Simulation summary

crystal & space group & system & theory & electron work function [eV] \\
\hline
Cu3Al2 & - & (001)-cut slab, ~10 Å slab cut parallel to the {103} planes of the tetragonal parent structure & PBEsol & 4.49 \\
TiSe & - & (001)-cut slab, ca. 9 Å thick & PBE & 3.94 \\
TaSiC2 & P3m1 & (11-20) surface, 6.4 Å film & PBE & 3.91 \\
HfZrSe2Te2 & P2/m & nanosheet, 1-layer & r2SCAN & 5.00 \\
CoAgSn2 & Pmn21 & (100) surface, 3.9 Å film & PBEsol & 4.04 \\
TaC & - & (11-20)-cut slab, ~8 Å thick, outermost Ta replaced by W & PBEsol & 4.65 \\
ordered Cd0.5Zn0.5O(1 1 0) & P4/mmm & t_film = 6.8 Å & PBEsol & 4.82 \\
ordered TiSe0.5S0.5(1 0 0) & Imm2 & t_film = 8.2 Å & PBEsol & 3.75 \\
PtPdAuIn(1 1 0) & Pmm2 & t_film = 7.1 Å & PBEsol & 4.94 \\
SrSi2 & P4332 & (001) surface, 6.5 Å film & r2SCAN & 3.40 \\
WRuO4 & Cmmm & (010) surface, 10.2 Å film & PBEsol & 5.20 \\
Ni2B & I4/mcm & (101) surface, 8.0 Å film & PBEsol & 4.96 \\
NbWCN(0 1 0) & Cm & t_film = 5.8 Å & LDA & 4.51 \\
MnNiTe2(11-20) & R-3m & t_film = 5.7 Å & PBEsol & 4.26 \\
Ru2Ni & P-3m1 & (11-20) surface, 3.9 Å film & PBE & 4.34 \\
TaNb5P6 & Imm2 & (010) surface, 10.0 Å film & PBE & 4.61 \\